First-principles data

| Compound | Space group | Functional | Energy of formation [eV/atom] | observed |
|---|---|---|---|---|
| La2YIr2 | P4/mbm | r2SCAN | -0.7 | - |
| Y2CaF8 | Cm, No. 8 | r2SCAN | -4.4 | - |
| TiIr | Cmcm | r2SCAN | -0.9 | - |
| IrLa2Sr | R-3m, No. 166 | r2SCAN | -0.5 | - |
| Ca2ZnSbP | P21/m | r²SCAN+rVV10 | -1.0 | - |
| La6CP2Se3 | C2/m, No. 12 | r²SCAN+rVV10 | -1.8 | - |
| SnFe5 | C2/m, No. 12 | r2SCAN | 0.0 | - |
| Ni2VAl | P4/mmm | r2SCAN | -0.4 | - |
| AuCsP | Cmce, No. 64 | r²SCAN+rVV10 | -0.6 | - |
| Ga4Ti3 | I4/mmm, No. 139 | r2SCAN | -0.5 | - |
| dicesium dimolybdate | C2/m, No. 12 | r²SCAN+rVV10 | -2.2 | Cs2Mo2O7 (phase not stated): formation enthalpy = -550.3 kcal/mol (298.15 K, solution calorimetry) |
| PdNiY4 | C2/c, No. 15 | r2SCAN | -0.4 | - |
| Sn4Sb2AsSe | Fmm2 | r²SCAN+rVV10 | -0.1 | - |
| InZnMgLa | F-43m, No. 216 | r2SCAN | -0.4 | - |
| KGaSb4 | Pnma | r²SCAN+rVV10 | -0.3 | - |
| CuU2Sb4 | P-4m2, No. 115 | r2SCAN | -0.5 | - |